formula	case	method	remark	C_Q(¹⁷O) [MHz]
a-In–Ga–Zn–O with cation ratio In:Ga:Zn = 2:1:3	O atom (bonded to 1 In, 1 Ga and 2 Zn; 3.41 Å from the defect) at an O vacancy (charge 0; the missing O was bonded to 2 In and 1 Zn; nearest metals Zn at 1.3 Å, In at 2.1 Å, In at 2.2 Å, Ga at 2.9 Å and Ga at 3.0 Å)	LAK on r²SCAN geometries	such values missed their lab check; a learned potential made the glass	-2.88